Pb4Si4Ge3C5 (Imm2, no. 44) | r2SCAN | mean interatomic distance between carbon and its 4 nearest neighbouring atoms: 2.135 Å
Si2CSn (P2/m, no. 10) | r2SCAN | mean interatomic distance between carbon and its 4 nearest neighbouring atoms: 2.000 Å